DFT results

Crystal & Case & Theory & Remark & ¹⁷O quadrupolar coupling constant C_Q [MHz] \\
\hline
amorphous InGaZnO4 of low density (5.24 g/cm³) & O atom (bonded to 1 In and 2 Ga; 2.91 Å from the defect) at interstitial H (charge -1; as a hydroxyl; nearest metals Ga at 2.6 Å, In at 2.7 Å, In at 2.7 Å, In at 2.9 Å and Zn at 3.0 Å) & HSE06 on r²SCAN geometries & such values missed their lab check; a learned potential made the glass; metals trap two of the electrons, and in HSE06 such forms are almost never as stable as charge +1; includes a lasting rearrangement of the glass & 5.49 \\